{"formula": "a-InGaZnO4 model prepared by cooling at 270 K/ps", "case": "In atom (neighbours O at 2.17, 2.17, 2.17, 2.26, 2.28 and 2.32 Å; nearest metal Zn at 3.19 Å), defect-free, quenched sample 8", "xc": "r²SCAN ΔSCF", "remark": "not checked against measurements; a learned potential made the glass", "In 3d chemical shift in binding energy, referenced to the average of all In sites in the defect-free film [eV]": -0.02}